[LDA (VWN)] ordered Zn₀.₅Cd₀.₅Te (space group P4̄m2, #115) (remark: doubtful: it includes the strain energy of another functional's geometry): mixing energy relative to CdTe and ZnTe in the F4̄3m structure = 10.72 meV per atom